r2SCAN+U+rVV10 run on SrCa2MnCl8 [P2/m] finished: energy above the convex hull = 39 meV/atom, mass density = 2.60 g cm⁻³
DFT-r2SCAN run on CoNi [C2/m] finished: reflectance at a wavelength of 450 nm = 66 %, reflectance at a wavelength of 550 nm = 61 %, reflectance at a wavelength of 633 nm = 64 %, reflectance at a wavelength of 650 nm = 65 %
r2SCAN+rVV10 run on Cs2KAg2Br7 [I4/mmm] finished: ⟨V_Bader⟩(Cs) = 38.8 Å³, ⟨V_Bader⟩(K) = 23.2 Å³, ⟨V_Bader⟩(Ag) = 16.8 Å³, ⟨V_Bader⟩(Br) = 36.5 Å³
DFT-HSE06 run on Cs3Ca2PaSe6 [C2/m] finished: calculated minimum direct energy gap = 3.03 eV, calculated electronic band gap Eg with SOC included = 2.86 eV, calculated minimum direct band gap with spin-orbit coupling = 2.89 eV
DFT-r2SCAN run on Zr6B2CS3 [C2/m] finished: formation energy from the elements = -1.4 eV atom⁻¹
DFT-r2SCAN run on Y4Pd2In5 [P2/m] finished: worst-axis ρ0λ = 28.4 ×10⁻¹⁶ Ω m²
DFT-HSE06 run on Rb2MnS2 [Ibam] finished: calculated band gap Eg = 3.5 eV
DFT-r2SCAN run on Ru2WSi [P4/mmm] finished: formation energy from the elements = -0.4 eV atom⁻¹
r2SCAN+rVV10 run on Mg4Se3S [Pmn21] finished: ⟨V_Bader⟩(Mg) = 6.6 Å³, ⟨V_Bader⟩(Se) = 44.7 Å³, ⟨V_Bader⟩(S) = 40.1 Å³
r2SCAN+rVV10 run on Sr2ScInSe5 [Cmc2_1] finished: magnitude of e²qQ/h at the In site = 229 MHz, highest zero-field quadrupole resonance frequency of the In nuclei = 36.2 MHz
DFT-r2SCAN run on YOsGeSi [P2_1/m] finished: electric field gradient (EFG) Vzz at silicon nuclei = -2.85 ×10²¹ V/m², silicon electric field gradient (EFG) asymmetry parameter = 0.53
DFT-r2SCAN run on Fr2RbAmF6 [R-3m] finished: atomic volume = 24 Å^3/atom